* one xenon atom on defect-free free-standing hexagonal bilayer SiO2: rev-vdW-DF2 on r2SCAN+rVV10 geometries (remark: r2SCAN+rVV10 missed its lab check on the few such cases measured; partly strain, at r2SCAN+rVV10's lattice constant) energy relative to the free gas (at the transition state for passing through) 3.06 eV, barrier to pass through the sheet from its physisorption well 3.20 eV, barrier from its well within the opening to the highest point of its way through 2.11 eV
* non-crystalline InGaZnO4 formed by cooling at 3 kelvin per picosecond, O atom (neighbours Ga at 1.90 Å (which has 3 O), Zn at 1.95 Å (4 O), Zn at 2.00 Å (4 O), Zn at 2.05 Å (4 O); 2.84 Å from the defect) at an O vacancy (charge +1; the missing O was bonded to 1 Ga and 3 Zn; nearest metals Ga at 1.9 Å, Zn at 2.1 Å, Zn at 2.8 Å, Zn at 3.1 Å and Ga at 3.3 Å): DFT-r2SCAN (remark: not checked against measurements; a learned potential made the glass; it may ionize in a larger cell; this form is never the stable one in HSE06) isotropic ¹⁷O hyperfine coupling -64.8 MHz, principal ¹⁷O hyperfine value (smallest in size) -53.1 MHz, principal ¹⁷O hyperfine value (middle in size) -53.3 MHz, principal ¹⁷O hyperfine value (largest in size) -88.1 MHz
* gaseous Zn(OtBu)⁺, singlet, cation of: (tert-butoxo)zinc: ωB97X-D3(BJ) (remark: the ion is at best metastable) zero-point energy 3.401 eV
* one Ge atom filling a monovacancy 1.9 Å beneath the Pd(100) surface: BEEF-vdW on rescaled rev-vdW-DF2 geometries (remark: the same calculation in rev-vdW-DF2 missed its lab check on pure metals) substitution energy (Ge taken from solid Ge, Pd returned to solid Pd) -1.68 eV, segregation energy (from the like site 3.9 Å deep, negative if this site is favored) -0.04 eV
* m-HfO2, Mg dopant on a Hf site (MgHf): DFT-r2SCAN (remark: this charge state isn't settled) distance from the Mg atom to its nearest neighbour, O (charge +1) 2.04 Å, displacement of the Mg atom from the lattice site (charge +1) 0.42 Å
* atomic O adsorbed on Si-terminated MnP-type RhSi(011) (axes b < a < c): rev-vdW-DF2 net Bader charge on the adsorbate -1.29 e, work function change on adsorption (one adsorbate per 1.58 nm²) 0.26 eV, highest harmonic wavenumber of the adsorbate 756 cm-1
* SiH4 on F/H-terminated AlN(10-10) (one F atop every surface Al, one H atop every surface N), non-dissociative adsorption, θ = 1.08 nm⁻²: r2SCAN+rVV10 (remark: not checked against measurements) adsorption energy (negative if bound) -0.30 eV
* gas-phase dissociative ionization e⁻ + AsEt2 → AsEt + C2H5⁺ + 2 e⁻: ωB97M-V//ωB97X-D3(BJ) (remark: not checked against measurements) thermochemical threshold energy at 0 K 10.43 eV